TiV2Se6, neutral Se vacancy (next to 2 Ti and 1 V) in a sheet, 27-atom cell
functional: DFT-PBEsol
density of states within about 0.4 eV of the Fermi level: 0.614 states/eV per atom
spin polarisation near the Fermi level: 3.66 %
net spin moment of the cell: 4.136 μB
largest spin moment on one atom: 0.722 μB

Sc3Rh4Zn [R-3m], Hf substituting for Sc (14-fold site), 1 in 12
functional: DFT-PBEsol
density of states within about 0.4 eV of the Fermi level: 0.299 states/eV per atom

Y3ZrO [#221], neutral yttrium self-interstitial (Y_i), 40-atom simulation cell
functional: LAK
density of states within about 0.4 eV of the Fermi level: 1.002 states/eV per atom

Sc4AsS3 [#139]
functional: HSEsol
density of states within about 0.4 eV of the Fermi level: 0.393 states/eV per atom

Sc5SiS5 [C2/m], Hf substituting for Sc (site 1 of 3), 1 in 20
functional: rMS-RPBEl
density of states within about 0.4 eV of the Fermi level: 0.231 states/eV per atom

ordered TaW0.5Mo0.5Se4 [#187], neutral vacant selenium site (Va_Se) (site 2 of 4), 36-atom simulation cell
functional: rVV10
density of states within about 0.4 eV of the Fermi level: 0.433 states/eV per atom

Pt9Sn2Bi [#123], neutral vacant platinum site (Va_Pt) (site 3 of 4), 24-atom simulation cell
functional: hybrid DFT (HSE06)
density of states within about 0.4 eV of the Fermi level: 0.313 states/eV per atom

YMn4Al8 [I4/mmm], Fe substituting for Mn, 12.5% Fe
functional: hybrid DFT (HSE06)
density of states within about 0.4 eV of the Fermi level: 0.338 states/eV per atom
spin polarisation near the Fermi level: -36.77 %
net spin moment of the cell: 26.58 μB
largest spin moment on one atom: 3.869 μB

CuZn2GaSe4 [#160]
functional: hybrid DFT (HSE06)
density of states within about 0.4 eV of the Fermi level: 0.151 states/eV per atom

Heusler Co2MnGa, substitutional bismuth on the manganese site (Bi_Mn), site fraction 1/8
functional: DFT (r2SCAN)
density of states within about 0.4 eV of the Fermi level: 0.729 states/eV per atom
spin polarisation near the Fermi level: 1.26 %
net spin moment of the cell: 34.45 μB
largest spin moment on one atom: 3.206 μB

YSc2Hf3N6 [#12], neutral vacant hafnium site (Va_Hf) (site 2 of 2), 36-atom simulation cell
functional: optB88-vdW
density of states within about 0.4 eV of the Fermi level: 0.193 states/eV per atom

AuAg15In4 [#123]
functional: DFT (r2SCAN)
density of states within about 0.4 eV of the Fermi level: 0.291 states/eV per atom

Mg9In4 [I4/m], neutral Mg vacancy (site 1 of 3), 39-atom cell
functional: DFT (r2SCAN)
density of states within about 0.4 eV of the Fermi level: 0.372 states/eV per atom

Y5Ru2Au [#69], substitutional silver on the gold site (Ag_Au), site fraction 1/4
functional: optB86b-vdW
density of states within about 0.4 eV of the Fermi level: 0.817 states/eV per atom

AgCuNiSn [R-3m], neutral Sn vacancy (next to 2 Cu and 6 Ni), 32-atom cell
functional: DFT (LDA)
density of states within about 0.4 eV of the Fermi level: 0.443 states/eV per atom

La3PdGe3 [#44]
functional: hybrid DFT (HSE06)
density of states within about 0.4 eV of the Fermi level: 0.562 states/eV per atom

TaIrRhZn [#119], substitutional gallium on the zinc site (Ga_Zn), 12.5% Ga doping
functional: DFT (r2SCAN)
density of states within about 0.4 eV of the Fermi level: 0.285 states/eV per atom

Fe2PtNi [#139]
functional: DFT (r2SCAN)
density of states within about 0.4 eV of the Fermi level: 0.592 states/eV per atom
spin polarisation near the Fermi level: -58.01 %
largest spin moment on one atom: 3.128 μB

ordered TiSnS0.5Se3.5 [#8]
functional: HISS
density of states within about 0.4 eV of the Fermi level: 0.124 states/eV per atom

Sr4CdInSi2 [#25]
functional: DFT (LDA)
density of states within about 0.4 eV of the Fermi level: 0.601 states/eV per atom

Sr3Pd6Sn3AsP2 [#42]
functional: SOGGA
density of states within about 0.4 eV of the Fermi level: 0.460 states/eV per atom

A15 Ta3Au, substitutional indium on the gold site (In_Au), site fraction 1/8
functional: DFT (r2SCAN)
density of states within about 0.4 eV of the Fermi level: 1.025 states/eV per atom

BaAl2Ge2 [#139], substitutional silicon on the germanium site (Si_Ge), site fraction 1/10
functional: SOGGA
density of states within about 0.4 eV of the Fermi level: 0.252 states/eV per atom

InSn2Sb3 [I4/mmm], Se substituting for Sb (next to 1 In and 5 Sn), 1 in 15
functional: v2-sregTM
remark: doubtful
density of states within about 0.4 eV of the Fermi level: 0.462 states/eV per atom